Calculations on CO<sub>2</sub>* dissociation to CO* + O* on O/Ru(10-15) with an initial coverage of 8.9 O atoms/nm² (periodic surface cell of 1.35 square nanometres) with RPBE//rev-vdW-DF2 (remark: the barrier may be too high, as the path starts above the reactants' lowest state; the layer rearranges into a higher form than its reference, and a lower one may exist; the search may have missed a lower arrangement of the layer) yield an energy of the transition state relative to the gas-phase reactant of 1.54 eV.